Calculated properties

Calculations on Zn on Ga's site next to interstitial Li in β-Ga2O3 [C2/m] (charge +2, spin 1, on the Ga site with 4 O at a mean 1.84 Å, about Cs symmetry, nucleus: Ga with 4 O at 1.82 to 1.86 Å, 3.25 Å from the atom with the most spin, mean of 2 alike) with DD-PBE0 on HSE06 geometries (remark: the isotropic part lacks core polarization) yield a Fermi contact term for ⁶⁹Ga of -10.0 MHz and an anisotropic part (A∥ − a$_{iso}$)/2 of the ⁶⁹Ga hyperfine interaction of 0.25 MHz.
Calculations on the recoil ejection of Ga from the surface of pristine amorphous InGaZnO$_{4}$ surface (one trajectory with 14.85 eV imparted along the outward normal to Ga lying 1.28 Å below the uppermost atom and held to the surface by 4 Ga-O bonds, 1.16 nm² surface cell at 0 K) with r2SCAN molecular dynamics (remark: a learned potential made the glass) yield an out-of-plane kinetic energy of the gallium atom at 8.45 fs of 13.34 eV, an out-of-plane kinetic energy of the gallium atom at 17.68 fs of 10.92 eV, an out-of-plane kinetic energy of the gallium atom at 26.18 fs of 8.93 eV, an out-of-plane kinetic energy of the gallium atom at 37.6 fs of 6.99 eV, an out-of-plane kinetic energy of the gallium atom at 50.47 fs of 5.64 eV and an out-of-plane kinetic energy of the gallium atom at 62.11 fs of 4.96 eV.
Calculations on In-site Zn paired with In-site Si in bixbyite In$_{2}$O$_{3}$ [No. 206] (charge 0, on the In site with 6 O at 2.13 to 2.23 Å, atom: Zn with 5 O at 2.02 to 2.19 Å, part of the defect) with PBEsol ΔSCF on r2SCAN geometries (remark: such values missed their lab check, which had only other elements) yield a Zn 2p BE shift referenced to the zinc-on-indium defect with charge -1 of 0.61 eV.
With rev-vdW-DF2, we obtain for the reaction HCOOH* → HCO* + OH* on Ru(0001) precovered with 2.9 tmm per nm² (1.02 nm² cell, tmm: trimethylenemethane) (remark: this method missed its lab check on clean surfaces' barriers; an adsorbed state may be short-lived) a reverse E$_{a}$ relative to isolated adsorbed products of 0.51 eV.
With harmonic transition-state theory on r2SCAN+rVV10//rev-vdW-DF2, we obtain for the reaction Ta(NH3)Cp(CO)2* → TaCp(CO)2* + NH3* on N-terminated ε-TaN(10-11) (remark: the same calculation in rev-vdW-DF2 missed its lab check on barriers; a bond is so stretched that an adsorbate may be little more than its pieces; a pose with a barely broken bond is lower; further bonds break past the saddle) a base-10 logarithm of the forward reaction rate constant in s⁻¹ at 200 °C of 7.7, a base-10 logarithm of the forward reaction rate constant in s⁻¹ at 300 °C of 8.7 and a base-10 logarithm of the forward reaction rate constant in s⁻¹ at 400 °C of 9.5.
With r2SCAN+rVV10, we obtain for the etch step *GeCl2 + HCl(g) → *GeCl2-Cl + H (on 1 O) (HCl splitting its H-Cl bond; once the site has reacted with 2 HCl) on bare GeO$_{2}$ rutile (110) (lateral cell size: 1.07 nm²) (remark: other bonds change too; sensitive to the slab's thickness) a zero-point energy correction to the reaction energy relative to the separated reactants of 0.15 eV.
Calculations on Ga-site Mg paired with a Ga-on-As antisite in GaAs (charge -1, atom: As with 3 Ga at 2.43 to 2.44 Å and 1 Mg at 2.52 Å, 2.5 Å from the defect) with HSE06 ΔSCF on r2SCAN geometries (remark: such values missed their lab check; one k-point can split like atoms by about 0.3 eV) yield an As 3d BE shift vs. pristine crystal of -0.55 eV.
With DFT-HSE06, we obtain for an interstitial H atom paired with La-site Si in hexagonal La$_{2}$O$_{3}$ (charge +1, spin 1/2, about C1 symmetry, nucleus: H with 1 O at 0.97 Å and 2 La at 2.79 to 2.82 Å, part of the defect, 2.79 Å from the atom with the most spin) (remark: this charge is never the stable one; probably depends on the cell's size) an A$_{iso}$(¹H) of 0.20 MHz, an axial component b of the ¹H hyperfine tensor (with A∥ = a + 2b) of 0.83 MHz and a N↑ − N↓ in the atom's Voronoi cell of 0.002 electrons.
With HISS, we obtain for Ti-site Ni in rutile (TiO$_{2}$) (μ$_{tot}$(q = -1) = 1 μB, μ$_{tot}$(q = -2) = 2 μB) (remark: depends on the cell's size; such values missed their lab check) a Franck–Condon energy E$_{FC}$ in final charge state -1, from the ground-state geometry of initial charge state -2 of 1.22 eV, a Huang–Rhys factor S for relaxation in charge state -1 from the geometry of charge state -2 of 25, an accepting-mode phonon energy ħΩ for charge state -1, along the -1/-2 configuration coordinate of 43 meV, a Franck–Condon energy E$_{FC}$ in final charge state -2, from the ground-state geometry of initial charge state -1 of 1.39 eV, a Huang–Rhys factor S for relaxation in charge state -2 from the geometry of charge state -1 of 29 and an accepting-mode phonon energy ħΩ for charge state -2, along the -1/-2 configuration coordinate of 44 meV.
With rev-vdW-DF2, we obtain for the reaction SiF3I* → SiF3* + I* on Si-terminated HfSi(210) (axes b < c < a) (remark: this method missed its lab check) an activation barrier relative to the adsorbed reactant of 0.16 eV and a transition-state energy relative to the gas-phase reactant of -0.54 eV.
Calculations on the fcc Cu Σ13 (431)[$\bar{1}$11] symmetric tilt grain boundary containing F (one solute per 0.98 nm² of boundary area) with RPBE (remark: the same calculation in r2SCAN missed its lab check) yield a lowest segregation energy, referenced to a substitutional site in bulk Cu (negative values favour segregation) of -1.13 eV.
Calculations on the reaction TiCpCl3* → Ti(cyclo[CCHCHCHCH])Cl3* + H* on Si-terminated C54-TiSi2(111) precovered with 13.9 H per nm² (periodic surface cell of 1.36 square nanometres) with RPBE//rev-vdW-DF2 (remark: the surface itself rearranges; the layer rearranges into a higher form than its reference, and a lower one may exist; may include a further rebuilding of the surface; no saddle was found on the path; the reactant is unbound in this method, so this means little) yield an E$_{max}$(proposed path) − E(adsorbed reactant) of 1.78 eV.
Calculations on dissolved K in RhSi [No. 62] (rich limits from the elemental reference phases or the onset of spontaneous vacancy formation, neglecting secondary compound phases) with DFT-r2SCAN (remark: this method missed its lab check; this route is in doubt) yield an equilibrium activation energy Q for diffusion via Si vacancies in the Rh-rich limit, measured from its lowest-energy site of 2.00 eV and an activation energy for Si-vacancy-mediated diffusion at equilibrium under Si-rich conditions, referenced to the most stable site of 4.90 eV.
With r2SCAN+rVV10, we obtain for a top Sn atom (originally bonded to 5 O and 1 F) carrying 1 I (the surface has 1 F fewer) on surface-fluorinated rutile-type SnO$_{2}$(110) with an areal F density of 9.3 nm⁻² (in-plane supercell area: 1.29 nm2) (remark: sensitive to the slab's thickness) a net Bader charge on the Sn atom of 2.31 e, an outward displacement Δz of the tin atom of 0.09 Å, a d$_{min}$(Sn–surface) of 2.11 Å and a number of bonds anchoring the tin atom to the surface that remain of 5.
With DD-r2SCAN, we obtain for a Si-on-N antisite paired with Si-site Al in β-Si$_{3}$N$_{4}$ (N site with 3 Si ligands, mean bond length 1.73 Å, net spin moment 0 μB when the charge is 0 and 1 μB when it is -1, metastable geometry at charge -1) (remark: one charge is never the lowest (negative U); the pair isn't bound at some charges; such barriers missed their lab check, and real ones can be far lower) an electron capture barrier E$_{b}$ (classical, CCD, initial charge state q = 0) of 0.29 eV and a Marcus activation energy for electron capture by the defect in charge state 0 of 0.12 eV.
Calculations on a C atom (in C4H10N; bonded to 3 H and C; one of 2 alike) of reacted SiH2(NEt2)2 (split into C4H12NSi (on Si) and C4H10N (on Si)) on p(2×2) asymmetric-dimer reconstruction of clean Si(100) (θ = 0.42 nm⁻²) with r2SCAN ΔSCF on r2SCAN+rVV10 geometries (remark: not checked against measurements; other products may be lower) yield a C 1s BE shift relative to C bonded to 3 H and C in isolated gas-phase BDEAS of -0.70 eV, an initial-state part of the C 1s shift (relative to C bonded to 3 H and C in gaseous SiH2(NEt2)2) of 0.74 eV and a final-state (screening) part of the C 1s shift (relative to C bonded to 3 H and C in gaseous SiH2(NEt2)2) of -1.44 eV.
Calculations on a Hf atom (bonded to 5 O at 2.07 to 2.31 Å and 1 Hf at 3.16 Å; 1.8 Å from the defect's centre; 1.6 Å into the monoclinic HfO2 from the interface) at an O vacancy (charge -1; spin moment 1 μB; 0.8 Å into the monoclinic HfO2 from the interface) in a stack of m-phase HfO$_{2}$(001) on an amorphous SiO$_{2}$ layer with PBEsol ΔSCF on HSE06 geometries (remark: atoms' shifts narrowly missed their lab check; one small model of the interface; the mean of any spin-split line; the frozen core made Hf's shifts 21% too large in test molecules) yield a ΔE$_{B}$(Hf 4f) relative to the same atom in the defect-free system of -1.14 eV.
Calculations on the reaction SiI* + H* → HI* + Si* on Si-terminated NiSi2(111) precovered with 15.6 Si per nm² (periodic surface cell of 1.15 square nanometres) with r2SCAN+rVV10//rev-vdW-DF2 (remark: not checked against measurements; the surface itself rearranges; an adsorbed state may be short-lived) yield a reaction energy E$_{rxn}$, non-interacting separate adsorbates of 1.44 eV.
With LC-ωPBE-D3(BJ)/SMD//B3LYP-D4, we obtain for Si-Br bond cleavage in Si(SiH$_{3}$)$_{3}$-Br (cluster model of halogen-etched Si) by aqueous OH⁻ (with 1 more explicit water and 1 M etchant, direct path bypassing any adduct) (remark: this method missed its lab check; no saddle was found, so a constrained structure stands in for it; in ωB97M-V/SMD it lies below a neighboring minimum, so is no barrier from that side; with so few waters the separated reactants lie too high, so the etchant seems too reactive) a ΔG‡ relative to separated reactants (Si-O forming, Si-Br breaking, H transfer, 25 °C) of 30.5 kJ mol⁻¹.
Calculations on the reaction W(CO)6 → W(CO)5* + CO* (dissociative adsorption) on bare Re(0001) (1.05 nm² cell) with rev-vdW-DF2//r2SCAN+rVV10 (remark: not checked against measurements) yield an adsorption energy before reaction (negative if bound) of -2.99 eV, an E(product) − E(separated reactants) of -2.93 eV and an E$_{rxn}$ at the most stable site found (product vs. separated reactants) of -3.71 eV.
Calculations on interstitial He diffusion in CuAu-I ordered GaInAs$_{2}$ [No. 115] (an ordered alloy, path: the lowest for long-range travel within one plane, charge 0) with DFT-PBEsol (remark: a rival form or path lies close; not checked against measurements) yield a lowest principal component of the activation elastic dipole tensor, transition state minus the orientation average of the ground state (positive if the crystal expands) of -1.6 eV, an intermediate principal component of the activation elastic dipole, saddle point minus orientation-averaged ground state (positive if it expands the crystal) of 1.8 eV and a largest principal value of the saddle-point elastic dipole tensor relative to the orientationally averaged ground-state dipole tensor (positive for lattice expansion) of 2.3 eV.
With TASK on r2SCAN geometries, we obtain for crystalline Si$_{3}$Ge (P-4m2) with 1.9×10²⁰ cm⁻³ of As impurities at 0.521% Si-site occupancy (ordered alloy, charge-neutral dopants repeated periodically, Si_2Ge_2-coordinated site, cell at the pristine-host r2SCAN lattice, site symmetry mm2 (C2v), spin-orbit omitted) (remark: the same calculation in HSE06 missed its lab check; another form is close in energy, and other methods may prefer it) a theoretical dopant-induced band-gap change ΔE$_{g}$ between host-derived band edges of -0.017 eV.
Calculations on MoSi$_{2}$ [No. 180] (C40 structure, (0001)[$\bar{1}$2$\bar{1}$0] shear, all other stress components relaxed) with DFT-r2SCAN (remark: treated as a metal, though r2SCAN gives it a small gap) yield a ΔV/V$_{0}$ at shear strain γ = 1.4% of 0.0 %, a ΔV/V$_{0}$ at shear strain γ = 3.5% of 0.1 %, a ΔV/V$_{0}$ at shear strain γ = 7% of 0.2 %, a ΔV/V$_{0}$ at shear strain γ = 10.5% of 0.4 %, a ΔV/V$_{0}$ at shear strain γ = 14% of 0.7 % and a ΔV/V$_{0}$ at shear strain γ = 17.5% of 1.2 %.
Calculations on an extra Ni atom in organosilicate glass (SiCOH) with one methyl group to each Si (net charge 0, mean of per-cell minimum-energy sites) with DFT-r2SCAN (remark: not checked against measurements; the glass is a bond-switching model) yield a formation energy in the Ni-rich limit (bulk Ni reference) of 2.80 eV and a formation energy with μ_Ni set to the energy of an isolated Ni atom of -1.79 eV.
Calculations on polar orthorhombic (Pca21) HfO2 with Y on 6.25% of the cation sites and compensating vacancies on 1.56% of the O sites (clamped to the polar phase's (111) plane at +1% biaxial strain, in its own lowest orientation, one quasi-random Hf30Y2O63 cell) with DFT-r2SCAN (remark: not checked against measurements) yield a total energy difference with respect to the Pca2_1 ferroelectric film of 0.0 meV per formula unit.
Calculations on thermal ALD of IrAl on Al/Ir-terminated IrAl(110) using IrCl(CO)$_{3}$ and then Al(CH$_{3}$)$_{3}$ (doses: 10 Pa for 2 s then 100 Pa for 10 s, with 5 s purges) with a mean-field microkinetic model on r2SCAN+rVV10//rev-vdW-DF2 (worse than guessing on published processes) (remark: this model missed its lab check; growth from the precursor alone may be false; the model has no sink for the precursor's carbon, so any that stays limits growth; saturation is unsure, as dense layers rebuild the surface; unlimited, CVD-like growth from an endless supply of gas, with solid C favoured; not yet steady) yield a net Al GPC at 300 °C of 1.8 atoms/nm² and a net Ir GPC at 300 °C of 1.8 atoms/nm².
With optB86b-vdW, we obtain for an antiparallel CdI$_{2}$ bilayer undergoing an interlayer translation from the AbC AcB to the AbC BaC registry (stacking listed bottom to top, anions in uppercase) (remark: not checked against measurements; sensitive to the choice of valence shells) a shear-type domain boundary energy (Frenkel-Kontorova) of 0.422 eV/nm, a tensile domain wall energy γ$_{DW}$ from the Frenkel-Kontorova model of 0.727 eV/nm and a tensile domain wall thickness in the FK model of 4.78 nm.
With DFT-r2SCAN, we obtain for an O atom (bonded to 2 Ga and 1 Zn at 1.85 to 2.02 Å) (the lower in coupling of 2 such) in amorphous indium gallium zinc oxide with an atomic ratio of In:Ga:Zn = 1:3:6 (quenched, defect-free, sample ID 5) (remark: such values missed their lab check; a learned potential made the glass; the sign means little, as η is near 1) a ¹⁷O C_Q of 3.22 MHz and an asymmetry parameter η of the electric field gradient tensor of 0.98.
Calculations on P on Ge's site next to a vacancy of Ge in diamond-cubic Ge [Fd-3m] (at the measured lattice, charge -2, spin 1/2, about Cs symmetry, nucleus: Ge with 4 Ge at 2.46 to 2.51 Å, 4.43 Å from the atom with the most spin, mean of 2 alike) with PBEsol on HSE06 geometries (remark: probably depends on the cell's size; sensitive to the k-mesh; the isotropic part lacks core polarization) yield a ⁷³Ge Fermi contact hyperfine interaction of -6.30 MHz and a ⁷³Ge dipolar hyperfine constant T (A∥ = a$_{iso}$ + 2T) of -0.84 MHz.
With dielectric-dependent r2SCAN hybrid on r2SCAN geometries, we obtain for Ni on Ga's site at the Ga core of the 90° Shockley partial in GaP [F-43m] (Burgers vector 1/6⟨112⟩, line along ⟨110⟩, glide plane (111), core structure: glide set, with the double-period reconstruction, one defect per 15.4 Å of line) (remark: the same calculation in r2SCAN missed its lab check in Si) a defect–dislocation interaction energy at E$_{F}$ = E$_{g}$/2 above the VBM, attraction counted as positive, charge 0 at the core and -1 in bulk of 0.47 eV.
With DFT-r2SCAN, we obtain for an In atom (neighbours O at 2.07, 2.07, 2.11, 2.19 and 2.22 Å; nearest metal Zn at 3.06 Å; 2.64 Å from the defect) at interstitial H (charge +1; as a hydroxyl; nearest metals In at 2.6 Å, Ga at 2.7 Å, In at 2.7 Å, In at 2.8 Å and In at 2.8 Å) in amorphous In-Ga-Zn oxide (In:Ga:Zn = 3:1:1) (remark: not checked against measurements; a learned potential made the glass; without the cell's charged background, about 0.2 eV higher per unit of positive charge; with the core hole its sign may differ) an initial-state In 1s binding energy relative to the average for indium in the defect-free film of 0.09 eV and a defect-induced initial-state shift in the In 1s binding energy of the same atom of 0.35 eV.
Calculations on a Cl atom (in Cl2Ta; bonded to Ta; accepting an H bond from O) of the adsorbed product of the step O-H* + (O)2TaCl3* → (O)3TaCl2* + HCl (earlier: TaCl5 binds at O-H and loses Cl as HCl, then the grafted group loses Cl as HCl to another O-H) on amorphous SiO2 with 4.1 OH per nm² (coverage 0.69 per nm²) with PBEsol ΔSCF on r2SCAN+rVV10 geometries (remark: not checked against measurements; one small patch, and a learned potential made the glass; the surface is metastable, as it has a lower form; the product may have lower forms) yield a Cl 2p3/2 core-level shift vs. the mean of the 5 Cl atoms bonded to Ta in gas-phase TaCl$_{5}$ of -1.02 eV.